Computed values

Crystal	Symmetry	System	Method	Remark	Result
the reaction Ru(C2H5)* + O* → Ru(C2H4)* + OH* on Ru(10-11)	-	-	RPBE//rev-vdW-DF2	-	activation barrier from the separately adsorbed reactants 1.23 eV
amorphous Al2O3 with 7.2 OH per 100 Å² of surface	-	reaction [C4H12NSi]* + Mo(MeCp)(CO)2(NO) → [C4H12NSi]Mo(MeCp)(CO)(NO)* + CO (Mo(MeCp)(CO)2(NO) = dicarbonyl(methylcyclopentadienyl)(nitrosyl)molybdenum) at a full inhibitor layer of bis(dimethylamino)dimethylsilane (bound by SiMe2(NMe2)2 + H* → SiC4H12N* + C2H7N; 1.8 per nm²), lateral cell area: 1.11 nm²	ωB97M-V//r2SCAN+rVV10	not checked against measurements; an unconfirmed saddle; one patch of a glass that a learned potential made; the slab has a lower form	transition-state energy (relative to the separated reactants) 1.18 eV; activation barrier (from the adsorbed state) 1.89 eV
gaseous GeMe3(OEt)	-	-	PBE0-D3(BJ)	-	dipole moment 1.49 D; HOMO energy -7.17 eV; calculated HOMO-LUMO gap 6.88 eV; zero-point energy 472.5 kJ/mol; standard entropy at 298 K 449 J/(mol K); harmonic wavenumber of the strongest infrared band 837 cm-1
monoclinic HfO2	-	pair made of a H interstitial defect and a substitutional N impurity at the O site, O site with Hf coordination number 3 and average bond distance 2.08 Å, supercell moment 1 μB for charge +1, 0 μB for charge 0	r²SCAN	one charge is never the lowest (negative U); the host also self-traps holes; such energies were too low in their lab check	vertical photoionization energy (hole release from charge +1) 1.77 eV
defect pyrochlore phase of SrZrO3	-	I4122 symmetry, relaxed to zero stress	r2SCAN+rVV10	not checked against measurements; the defect-pyrochlore cell's phonons weren't tested	shortest lattice constant 10.344 Å; middle lattice constant 10.344 Å; longest lattice constant 10.849 Å; volume per formula unit 72.56 Å³; largest displacement from an ideal site 0.81 Å
vacancy-compensated Y-doped Pca2₁ HfO2, Y on 12.5% of cation sites and vacancies on 3.12% of O sites	-	(001)-oriented film, ε = 0% (biaxial), one Hf28Y4O62 special quasirandom structure, monodomain, x1 along the long cell axis, x3 along P referenced to fluorite	r2SCAN+rVV10	-	clamped-ion piezoelectric constant e33 0.50 C/m²; internal-strain part of the piezoelectric constant e33 -1.29 C/m²; clamped-ion elastic constant C33 433 GPa
indium- and chlorine-doped TiO2 anatase (2 In in place of titanium and 2 Cl in place of oxygen in 8 formula units)	-	lowest-energy configuration found, zero stress, space group Cm, ideal anatase axes with a ≤ b	GGA-PBEsol	the same calculation in r2SCAN+rVV10 missed its lab check; the anatase cell is probably only metastable	soft-mode frequency along a 264 cm-1; soft-mode frequency along b 63 cm-1; soft-mode frequency along c 334 cm-1; soft-mode share of the ionic permittivity along a 0.26; soft-mode share of the ionic permittivity along b 0.20; soft-mode share of the ionic permittivity along c 0.23
amorphous In-Zn oxide (In:Zn = 1:2)	-	Zn atom (bonded to 4 O; 2.71 Å from the defect) at interstitial H (charge -1; as a hydroxyl; nearest metals Zn at 2.5 Å, Zn at 2.5 Å, Zn at 2.7 Å, In at 2.9 Å and Zn at 3.1 Å)	LAK on r2SCAN geometries	such values missed their lab check; a learned potential made the glass; it may ionize in a larger cell; metals trap two of the electrons, and in HSE06 such forms are almost never as stable as charge +1; includes a lasting rearrangement of the glass	quadrupole coupling C_Q of ⁶⁷Zn -22.5 MHz
Cu(110) surface carrying 8.4 adsorbed fluorine atoms per nm², with no termination before adsorption	-	removal of one surface atom as CuF2(g), lateral cell area of 0.72 nm²	r2SCAN+rVV10	not checked against measurements; an upper bound	removal energy (at the easiest site found, with any ligands taken from the surface) 3.87 eV
Mo(110), with half a layer of O in threefold hollows (2×1)	-	C atom (bonded to H, N and 2 C; one of 2 alike) of intact adsorbed SiH3(NiPr2), coverage 0.89 per nm²	RPBE ΔSCF on r2SCAN+rVV10 geometries	not checked against measurements; at best metastable, as a reacted form is lower; the hole is probably overscreened in this small cell	core-level C 1s binding-energy shift (relative to C bonded to H, N and 2 C in gaseous SiH3(NiPr2), after adding the adsorbate-free surface's work function) -0.14 eV
polar orthorhombic (Pca21) Hf0.5Zr0.5O2 with Y on 6.25% of the cation sites and compensating vacancies on 1.56% of the O sites	-	(001) film at -3% biaxial strain, one quasi-random Hf15Zr15Y2O63 cell, uniform polarization reversal through the tetragonal structure	r2SCAN+rVV10	-	volume per cation site (at the transition state) 32.44 Å³; calculated band gap (at the transition state) 4.07 eV
near-interface Al_In plus H in an a-HfO2/a-In2O3 stack	-	depth in a-In2O3 = 3.0 Å, relative to interface 1	HSE	one site in one model; not checked against measurements	binding energy (positive if bound) relative to interstitial H 4.9 Å into the amorphous In2O3 (Fermi level at the VBM of amorphous In2O3) -0.21 eV; binding energy (positive if bound) relative to interstitial H 4.9 Å into the amorphous In2O3 (Fermi level at mid-gap of amorphous In2O3) -0.21 eV; binding energy (positive if bound) relative to interstitial H 4.9 Å into the amorphous In2O3 (Fermi level at the CBM of amorphous In2O3) 0.02 eV
ZnEt2 adsorbed on bare monoclinic ZrO2(-111)	-	0.75 intact molecules per nm²	RPBE-D3//r2SCAN+rVV10	not checked against measurements	adsorption energy (negative if bound) -0.97 eV
native-oxide model for ruthenium consisting of a disordered RuO2 layer on Ru(0001) with 3.8 OH per square nanometre	-	acetylacetone (enol) adsorbed, lateral cell area: 1.57 nm²	rev-vdW-DF2//r2SCAN+rVV10	not checked against measurements; its electronic state is in doubt; one patch of a glass that a learned potential made	molecular adsorption energy (negative if bound) -0.98 eV
bare, unpassivated (100) TiN	-	C atom (in CO; bonded to O, and to Ti of the surface) of the adsorbed product of the step Ru(dmbd)(CO)3 → Ru(dmbd)(CO)2* + CO* (dmbd = 2,3-dimethylbutadiene), coverage 0.86 × 10¹⁴ cm⁻²	PBEsol ΔSCF on r2SCAN+rVV10 geometries	its lab check passed, but had no case like this; the product may have lower forms	core-level C 1s binding energy (from the Fermi level, calibrated to one measured line) 285.92 eV
AlH2(EtCp) adsorbed on Al/Co-terminated CoAl(110)	-	-	detailed balance with unit sticking on optB88-vdW//rev-vdW-DF2	the same calculation in rev-vdW-DF2 missed its lab check on binding energies; some starts fell apart, so it may be short-lived	log10 of the desorption rate constant in s⁻¹ (200 °C) -18.8; log10 of the desorption rate constant in s⁻¹ (300 °C) -12.0; log10 of the desorption rate constant in s⁻¹ (400 °C) -7.3
adsorbed CH2CHCH2 on CoSi(100) (mixed Co/Si termination, SiCl precoverage 8.5 nm⁻²)	-	simulation cell of 1.17 nm² in the surface plane	r2SCAN+rVV10//rev-vdW-DF2	the same calculation in rev-vdW-DF2 missed its lab check on clean surfaces; the energy of spin polarization is rev-vdW-DF2's; the program warned about an electronic state; an adsorbed state may be short-lived; the search may have missed a lower arrangement of the layer; the slab's lower magnetic state isn't used	formation energy (against CH4(g) and H2(g)) 4.61 eV
amorphous InGaZnO4	-	O atom (bonded to 1 In and 3 Ga; to 1 In and 2 Ga without the defect; 3.92 Å from the defect) at an O vacancy holding two H (charge +2; as one H on metal and a hydroxyl; the missing O was bonded to 2 Ga and 1 Zn; nearest metals Ga at 2.0 Å, Zn at 2.1 Å, Ga at 2.5 Å, Ga at 3.1 Å and In at 3.4 Å)	LAK on r2SCAN geometries	such values missed their lab check; a learned potential made the glass	quadrupole coupling C_Q of ¹⁷O -1.16 MHz
beta-Si3N4	-	Au interstitial defect, charge 0, spin 1/2, about C3h symmetry, nucleus: N with 3 Si at 1.74 to 1.75 Å, 2.88 Å from the atom with the most spin, mean of 6 alike	r2SCAN on HSE06 geometries	in a test radical the isotropic part was over 25% off the all-electron value	isotropic ¹⁴N hyperfine coupling a 5.52 MHz; axial ¹⁴N hyperfine coupling b (A∥ = a + 2b) 1.54 MHz
Si(111) with a full monolayer of H, one bound to each top Si atom	-	O atom (in C2H5O2; bonded to C, and to Si of the surface) of reacted acetic acid (turned into C2H5O2 (with H from the slab, on Si)), coverage 0.87 × 10¹⁴ cm⁻²	PBEsol ΔSCF on r2SCAN+rVV10 geometries	other products may be lower	core-level O 1s binding energy (from the vacuum level of the adsorbate-free surface, calibrated to one measured line) 536.46 eV
Ga1 Hf1 Ni1	P-62m	geometry optimized at the r²SCAN level	r2SCAN with spin–orbit coupling + Boltzmann transport with a constant mean free path	not checked against measurements	transverse orbital magnetoresistance Δρ/ρ (averaged over three axes, with field times mean free path at 100 T nm) 1.5 %; transverse orbital magnetoresistance Δρ/ρ (averaged over three axes, with field times mean free path at 1000 T nm) 53 %; longitudinal orbital magnetoresistance Δρ/ρ (averaged over three axes, with field times mean free path at 100 T nm) 0.64 %; longitudinal orbital magnetoresistance Δρ/ρ (averaged over three axes, with field times mean free path at 1000 T nm) 21 %
the reactant complex of the gas-phase abstraction Ru(EtCp)2 + OH → Ru(cyclo[C(CHCH3)CHCHCHCH])(EtCp) + H2O	-	doublet	PBE0-D3(BJ)//ωB97X-D3(BJ)	not checked against measurements	enthalpy at 298 K relative to the separated reactants -22.2 kJ/mol
gas-phase dissociative electron attachment e⁻ + WEtCl5 → WEtCl4⁻ + Cl	-	-	r2SCAN-D4//ωB97X-D3(BJ)	not checked against measurements	thermochemical threshold energy at 0 K -0.49 eV
free-standing (0001) film of 9 cation layers cut from layered hexagonal (P63/mmc) AlN	-	clean slab, indexed to a 3.3 × 3.3 × 4.1 Å bulk cell	HSE06 on r2SCAN+rVV10 geometries	not checked against measurements	surface energy (mean of both faces) 0.88 J/m2; energy relative to the bulk wurtzite (P63mc) phase 342.5 meV per cation; energy of the crystal that it was cut from relative to the bulk wurtzite (P63mc) phase 227.8 meV per cation; magnitude of the difference between its faces' vacuum levels 0.00 eV
zinc blende GaN with Ca on 25% of the cation sites and Ta on 12.5% of the cation sites	-	stress-free, one quasi-random Ga30Ca12Ta6N48 cell	r2SCAN+rVV10	-	mean Bader charge of Ga 1.61 e; mean Bader charge of Ta 2.44 e; mean Bader charge of Ca 1.45 e; mean Bader charge of N -1.67 e
gaseous Ge2	-	name: digermanium	PBE0-D3(BJ)//ωB97X-D3(BJ)	the singlet is spin-contaminated, so the true gap is probably about twice this	electronic energy of the singlet relative to the triplet 0.20 eV
Se1 Sn3 Zr5	P63/mcm	geometry optimized at the r²SCAN level	GGA-PBEsol	-	ballistic conductance per area (across the (0001) plane) 0.291 ×10¹⁵ S/m²; ballistic conductance per area (across the (10-10) plane) 0.177 ×10¹⁵ S/m²; ballistic conductance per area (across the (11-20) plane) 0.181 ×10¹⁵ S/m²; ballistic conductance per area (across the (10-11) plane) 0.260 ×10¹⁵ S/m²
2H-WSe2	-	As interstitial defect	HSE	a lower state may be missing; this method missed its lab check	lowest stable charge -1 e
Te1 Zn1	F-43m	coherent (111) twin boundary, rotational twin, in-plane biaxial tension, ε = +2%, periodic array with 35 Å spacing	HSE06 on r2SCAN geometries	not checked against measurements; a shift away from the gap comes only from the repetition	calculated band gap narrowing -0.012 eV; valence band edge relative to the perfect crystal's -0.006 eV; conduction band edge relative to the perfect crystal's 0.006 eV
a-InGaO (In:Ga = 1:2)	-	O atom (bonded to 2 In and 1 Ga; 2.72 Å from the defect) at interstitial H (charge -1; as H on metal; nearest metals In at 1.8 Å, Ga at 2.1 Å, Ga at 3.1 Å, Ga at 3.4 Å and Ga at 3.7 Å)	r²SCAN	not checked against measurements; a learned potential made the glass; usually not the lowest form at this charge; without the cell's charged background, about 0.2 eV higher per unit of positive charge; with the core hole its sign may differ	initial-state O 1s binding-energy shift (relative to its element's mean in the defect-free film) -0.02 eV; initial-state O 1s binding-energy shift (relative to the same atom without the defect) -0.19 eV
isolated neutral Mn–Cu atom pair	-	lowest-energy electronic solution found, vs. two non-interacting atoms	scalar-relativistic ωB97M-V	not checked against measurements	interaction energy (2 Å apart) -0.089 eV; interaction energy (2.2 Å apart) -0.729 eV
gas-phase reaction IrCl(CO)2 + H2 → IrH(CO)2 + HCl	-	-	transition-state theory on CCSD(T)//PBE0-D3(BJ)	not checked against measurements; the saddle lies below the separated products; oxidative addition wasn't searched	log10 of the rate per molecule in s⁻¹ under 100 Pa of the co-reactant (200 °C) -2.7; log10 of the rate per molecule in s⁻¹ under 100 Pa of the co-reactant (300 °C) -0.8; log10 of the rate per molecule in s⁻¹ under 100 Pa of the co-reactant (400 °C) 0.6